Simulation summary

| Crystal | Space group | System | Functional | Remark | Result |
|---|---|---|---|---|---|
| Sc6BiO12 | R-3, rhombohedral | neutral O monovacancy (VO) (3-fold site), 38 atoms per supercell | PBEsol | - | density of states within about 0.4 eV of the Fermi energy 0.000 states/eV per atom |
| TiMo5IrAg | Pmm2, orthorhombic | - | OFR2 | - | density of states within about 0.4 eV of the Fermi energy 0.986 states/eV per atom |
| CrB-type SrGe | - | Ba replacing Sr (BaSr), substitution level 1/16 | r²SCAN | - | density of states within about 0.4 eV of the Fermi energy 0.333 states/eV per atom |
| Cu3SbSe4 | I-42m, tetragonal | Ta replacing Cu (TaCu) (site 2 of 2), substitution level 1/12 | MS-PBEl | - | density of states within about 0.4 eV of the Fermi energy 0.380 states/eV per atom |
| HfTi3Ni3Si5 | Pm, monoclinic | neutral Si on the Ti site (SiTi) (next to 3 Ni, 7 Si and 2 Ti), 24 atoms per supercell | PBEsol | doubtful: a label or description may not fit the structure that was computed | density of states within about 0.4 eV of the Fermi energy 0.582 states/eV per atom |
| CrZr2TaC4 | Cmmm, orthorhombic | - | r²SCAN | - | density of states within about 0.4 eV of the Fermi energy 0.205 states/eV per atom; spin polarization near E_F 23.39 %; max. atomic spin moment m_s 2.465 μ_B |
| anti-CdI2-type Ta2C | - | Re replacing Ta (ReTa), substitution level 1/18 | r2SCAN+D3(BJ)-ATM | - | density of states within about 0.4 eV of the Fermi energy 0.294 states/eV per atom |
| NbRu3Si2 | P4/mmm, tetragonal | neutral Ru on the Si site (RuSi), 24 atoms per supercell | r²SCAN | doubtful | density of states within about 0.4 eV of the Fermi energy 0.573 states/eV per atom |
| gamma-TiAl | - | Mo replacing Al (MoAl), substitution level 1/16 | r2SCAN+rVV10 | - | density of states within about 0.4 eV of the Fermi energy 0.797 states/eV per atom |
| BiIn2Sb3Te9 | Cm, monoclinic | - | rVV10 | - | density of states within about 0.4 eV of the Fermi energy 0.314 states/eV per atom |
| La8As5P | I-4 | Sb substituting for As (site 2 of 2), 20% Sb | TM | - | density of states within about 0.4 eV of the Fermi energy 0.801 states/eV per atom |
| FeTeSe | P2/m | Cl substituting for Se, 1 in 8 | PBEsol | - | density of states within about 0.4 eV of the Fermi energy 0.495 states/eV per atom |